At the HSE level, K2BiScSe4 [P2/m] shows a theoretical VBM–CBM gap of 2.37 eV.
According to r2SCAN shifted to the HSE06 gap, triclinic Mg2O7Ta2 [#2] has a zero-frequency electronic refractive index of 1.90, a high-frequency relative permittivity of 3.61, a 589 nm refractive index of 1.94, a birefringence Δn at long wavelengths of 0.044, an optical anisotropy Δn (589 nm) of 0.048 and an Abbe number of 38.
According to r2SCAN+rVV10 shifted to the HSE06 gap, triclinic BH3O3 [#2] has an index of refraction for 589 nm light polarized perpendicular to the bc-plane of 1.39, a refractive index at 589 nm at 26° to the c axis of 1.51 and a real part of the refractive index at 589 nm with the electric field 56° off the b axis of 1.52.
At the r²SCAN level, LaRh3Sn2 [Imma] shows an electric field gradient V_zz at La of 9.97 ×10²¹ V/m², a lanthanum electric field gradient (EFG) asymmetry parameter of 0.55, a La quadrupolar coupling constant C_Q (absolute value) of 49.7 MHz, a highest pure quadrupole resonance frequency of lanthanum of 10.3 MHz, an electric field gradient V_zz at Sn of -12.8 ×10²¹ V/m² and a tin electric field gradient (EFG) asymmetry parameter of 0.51.